Calculated properties

B1 lithium bromide, neutral Br vacancy, 54-site supercell, μ_Br at the Br-rich limit by r2SCAN meta-GGA → formation energy E_f 4.6 eV